Simulation summary

Crystal; Method; Remark; Activation enthalpy at 298 K (one step, from separated reactants) [kJ/mol]; Gibbs energy of activation at 298 K and 1 bar (one step, from separated reactants) [kJ/mol]; Gibbs energy of activation at 500 K and 1 bar (one step, from separated reactants) [kJ/mol]; Gibbs energy of activation at 700 K and 1 bar (one step, from separated reactants) [kJ/mol]
gas-phase reaction WCl5 + SiH4 → WHCl4 + SiH3Cl; ωB97M-V//PBE0-D3(BJ); "not checked against measurements; spin-orbit coupling is treated only roughly"; 57.7; 99; 129; 157